First-principles data

a-SiO$_{2}$ (4.1 OH/nm²), reaction O-H* + Ru(chd)(CO)3 → O-Ru(CO)3(chd·H)* (Ru(chd)(CO)3 = tricarbonyl(1,3-cyclohexadiene)ruthenium), supercell area of 1.45 nm² by ωB97M-V//r2SCAN+rVV10 (remark: r2SCAN+rVV10 missed its lab check on barriers; an approximate top, which may be no true saddle; one patch of a glass that a learned potential made; the slab has a lower form) → reaction barrier from the adsorbed state 0.86 eV, transition-state energy relative to the separated reactants -0.10 eV